Calculated properties

RPBE+D3 gives zinc-blende CdS (+1.5% equibiaxial strain in (111)) a directional harmonic mean hole mass ⟨1/m$_{h}$*⟩⁻¹ of 0.348 m0. Measurements on unstrained CdS (P63mc) find a hole mass of 0.8 m_e (300 K).
DFT-PBEsol predicts that ordered Cs$_{2}$Hf$_{0.5}$Zr$_{0.5}$I$_{6}$ (space group R$\bar{3}$m) (remark: doubtful) has a directional harmonic mean hole mass ⟨1/m$_{h}$*⟩⁻¹ of 0.794 m0.
PBEsol+D3(BJ) predicts that 2H delafossite AlAgO$_{2}$ (remark: doubtful) has a directional harmonic mean hole mass ⟨1/m$_{h}$*⟩⁻¹ of 2.321 m0.
DFT-PBEsol predicts that CuAu-ordered Al$_{0.5}$In$_{0.5}$As has a directional harmonic mean hole mass ⟨1/m$_{h}$*⟩⁻¹ of 0.111 m0.
GFN1-xTB (tight binding) gives 15R-SiC (-1% equibiaxial strain in (0001)) a directional harmonic mean hole mass ⟨1/m$_{h}$*⟩⁻¹ of 1.019 m0, an E(ε) − E(0) of 3.530 meV/atom and a direction-averaged in-plane stress σ$_{ip}$ (positive for tension) of -5.090 GPa. When unstrained SiC (alpha, wurtzite, P63mc) is measured, the hole mass is 1 m_e (300 K).
GFN1-xTB (tight binding) predicts that willemite-II Si$_{3}$N$_{4}$ (uniaxial strain ε = -2.4% along [111]) (remark: doubtful) has a directional harmonic mean hole mass ⟨1/m$_{h}$*⟩⁻¹ of 2.289 m0.
DFT-PBE predicts that ScPS$_{4}$ (space group I$\bar{4}$) has a directional harmonic mean hole mass ⟨1/m$_{h}$*⟩⁻¹ of 1.802 m0, a C$_{11}$ of 22.77 GPa, a C$_{12}$ of 8.67 GPa, a C$_{13}$ of 8.24 GPa and a C$_{33}$ of 11.04 GPa.
DFT-PBE gives GeSi$_{2}$O$_{6}$ (space group C2) (remark: doubtful) a directional harmonic mean hole mass ⟨1/m$_{h}$*⟩⁻¹ of 3.528 m0.
DFT-PBEsol predicts that ordered Hf$_{0.25}$Zr$_{0.75}$O$_{2}$ (space group Amm2) (remark: doubtful) has a directional harmonic mean hole mass ⟨1/m$_{h}$*⟩⁻¹ of 1.507 m0.
DFT-PBE gives PbSO$_{4}$ (space group Pmn2$_{1}$) (remark: doubtful) a directional harmonic mean hole mass ⟨1/m$_{h}$*⟩⁻¹ of 0.731 m0.
DFT (LDA) gives ScSb$_{3}$Se$_{2}$Te$_{4}$ (space group R3m) (remark: doubtful: the gap is so narrow that the bands may be inverted) a directional harmonic mean hole mass ⟨1/m$_{h}$*⟩⁻¹ of 0.218 m0.
DFT-PBE predicts that ordered MgS$_{0.2}$Te$_{0.8}$ (space group R3m) has a directional harmonic mean hole mass ⟨1/m$_{h}$*⟩⁻¹ of 0.479 m0.
DFT-PBE predicts that Cs2SnBr3I3 (space group Fmm2) (remark: doubtful) has a directional harmonic mean hole mass ⟨1/m$_{h}$*⟩⁻¹ of 0.654 m0.
WC gives PdPtRb$_{4}$C$_{4}$ (space group P$\bar{3}$m1) (remark: doubtful) a directional harmonic mean hole mass ⟨1/m$_{h}$*⟩⁻¹ of 0.550 m0.
vdW-DF-cx predicts that ordered AlP$_{0.2}$As$_{0.8}$ (space group R3m) (-1% equibiaxial strain in (0001)) has a directional harmonic mean hole mass ⟨1/m$_{h}$*⟩⁻¹ of 0.275 m0, an E(ε) − E(0) of 2.354 meV/atom and a direction-averaged in-plane stress σ$_{ip}$ (positive for tension) of -1.677 GPa.
DFT-PBE gives HfGeSi$_{2}$O$_{8}$ (space group P222$_{1}$) a directional harmonic mean hole mass ⟨1/m$_{h}$*⟩⁻¹ of 2.060 m0 and an energy relative to the ordered C222 structure of -32.24 meV/atom.